Simulation summary

formula	system	theory	remark	0/-1 trap level above the valence band edge of 4H-SiC [eV]
Si vacancy with added 2 H near the interface of nitrided SiO2 on 4H-SiC(11-20)	2.2 Å into the 4H-SiC from interface 1	r²SCAN	one site in one model; a broken-symmetry spin state; the same calculation in HSE06 missed its lab check	1.11